r²SCAN predicts that an O atom (bonded to 3 In and 1 Ga; 2.92 Å from the defect) at an O vacancy holding two H (charge 0; as two H on metals; the missing O was bonded to 2 In, 1 Ga and 1 Zn; nearest metals Ga at 1.8 Å, In at 2.2 Å, In at 2.3 Å, Zn at 2.3 Å and In at 3.6 Å) in amorphous InGaZnO4 (cooled at 270 K/ps) (remark: such values missed their lab check; a learned potential made the glass) has a ¹⁷O C_Q of 1.87 MHz and an asymmetry η_Q of the quadrupole coupling tensor of 0.81.